First-principles data

formula; space group; method; remark; result
LaCeAl2O6; P4/mmm; r2SCAN+U shifted to the HSE06 gap; -; "threshold energy for direct absorption of 1 per micrometer 5.31 eV; calculated E_onset − Eg 2.00 eV; threshold energy for direct absorption of 10 per micrometer 6.38 eV; direct-transition absorption coefficient α(589 nm) 0.00 per μm; maximum theoretical PV efficiency for a 0.5-micrometer-thick absorber (direct absorption only) 0.0 %"
C5H4N4O; C2/c; r2SCAN+rVV10; -; "convex hull distance ΔE_hull 406 meV per atom; crystal binding energy relative to isolated atoms 4.92 eV atom⁻¹; ρ_calc 1.68 g/cc"
gordonite (MgAl2(PO4)2(OH)2·8H2O); -; DFT (r2SCAN); -; volume per atom 8 Å3/atom
MgMn2Se4; Fd-3m; DFT (r2SCAN); -; "net magnetization 0.58 T; spin polarization of the density of states at the Fermi level 100 %"
Ru2NbGe; I4/mmm, No. 139; DFT (r2SCAN); -; "Ru 4d orbital occupancy per atom 7.4; normalized first moment of the occupied Ru 4d projected density of states about EF -2.92 eV; Nb 4d orbital occupancy per atom 4.0; normalized first moment of the occupied Nb 4d projected density of states about EF -3.65 eV; Ge 4s orbital occupancy per atom 1.3; normalized first moment of the occupied Ge 4s projected density of states about EF -10.17 eV"
Hf4GeN2; Cmcm, No. 63; DFT (r2SCAN); -; volume per atom 15 Å3/atom
K2ReI6; P21/c, No. 14; r2SCAN+rVV10; -; "K-site Vzz -0.43 ×10²¹ V/m²; EFG asymmetry parameter η at the K site 1; magnitude of the K quadrupole coupling constant 0.623 MHz; K NQR frequency ν_NQR (highest line) 0.359 MHz; Re-site Vzz -1.44 ×10²¹ V/m²; EFG asymmetry parameter η at the Re site 0.44"
ZrMn2Al10; Cmcm, No. 63; DFT (r2SCAN); -; "Zr 4d PDOS at EF (states/eV/Zr atom) 1.09; Mn 3d PDOS at EF (states/eV/Mn atom) 1.10; Al 3p PDOS at EF (states/eV/Al atom) 0.21"
Cs2NdTbS4; P-3m1; hybrid DFT (HSE06); 4f levels left out; calculated minimum vertical gap between the valence and conduction bands 3.51 eV
YMgPt4Ga2; R-3m, No. 166; DFT (r2SCAN); -; "modulus of rigidity 44.0 GPa; modulus of elasticity 119 GPa; transverse contraction ratio 0.36; ρ_calc 12.6 g/cc; bulk modulus (K) 132 GPa; universal anisotropic index 0.72"
Cu3Mn4O12; Im-3, No. 204; r2SCAN+U; -; "modulus of rigidity 115 GPa; modulus of elasticity 294 GPa; transverse contraction ratio 0.27; ρ_calc 5.55 g/cc; bulk modulus (K) 216 GPa; universal anisotropic index 0.08"
Sr3NbV2O9; P2; hybrid DFT (HSE06); -; calculated energy gap 1.7 eV
Y3RuSi3; Pnma, No. 62; DFT (r2SCAN); -; volume per atom 20 Å3/atom
MnAlCrO4; Imma; hybrid DFT (HSE06); -; "maximum absolute local magnetic moment on Mn (atomic-sphere integration) 4.03 Bohr magnetons; maximum absolute local magnetic moment on Cr (atomic-sphere integration) 2.45 Bohr magnetons"
K3NaO(NO2)2; Immm, No. 71; DFT (r2SCAN); -; calculated energy gap 0.7 eV
Ca3Pd6Sn5; Pmmn, No. 59; DFT (r2SCAN); -; ρλ product along the least favorable axis 31.9 ×10⁻¹⁶ Ω m²
Co4Cu; I4/m; DFT (r2SCAN); -; density of states at the Fermi energy 0.79 per eV per atom
ScV4Mn5; P4/mmm; DFT (r2SCAN); -; "imaginary dielectric function ε2 (interband only) at 3 eV 20; imaginary dielectric function ε2 (interband only) at 5 eV 9.2"
MnSbSe2I; C2/m, No. 12; r2SCAN+rVV10; -; magnetic moment per atom 0.0 Bohr magnetons per atom
Na2UW2O10; P-1, No. 2; r2SCAN with spin–orbit coupling; -; "spin splitting of the valence band 0.00 meV; valence-band spin-splitting coefficient α 0.00 eV Å; SOC-induced conduction-band spin splitting 0.00 meV; coefficient α of the linear-in-k spin splitting in the conduction band 0.00 eV Å"
C12H12O6P2Pb; C2/c, No. 15; r2SCAN+rVV10; -; "elastic modulus c44 18.2 GPa; elastic modulus c55 7.5 GPa; elastic modulus c66 8.2 GPa; elastic modulus c15 6.1 GPa; elastic modulus c25 -0.7 GPa; elastic modulus c35 0.0 GPa"
C15H8Br2O3; P-1, No. 2; r2SCAN+rVV10; -; "C 2p orbital occupancy per atom 2.6; barycentre of the filled part of the C 2p band referenced to the valence band edge Ev -5.12 eV; H 1s orbital occupancy per atom 0.6; barycentre of the filled part of the H 1s band referenced to the valence band edge Ev -6.24 eV; O 2p orbital occupancy per atom 4.5; barycentre of the filled part of the O 2p band referenced to the valence band edge Ev -4.78 eV"
NiRh4Zn3; Pmmm, No. 47; DFT (r2SCAN); -; "plasma energy ħω_p 4.35 eV; root-mean-square Fermi velocity 3.91 ×10⁵ m/s; ρ0λ product 11.2 ×10⁻¹⁶ Ω m²; ħω_p,min 2.36 eV; ωp,max 5.74 eV; resistivity × MFP along the best axis 6.55 ×10⁻¹⁶ Ω m²"
ZrTaV4; F-43m, No. 216; DFT (r2SCAN); -; magnetic moment per atom 0.3 Bohr magnetons per atom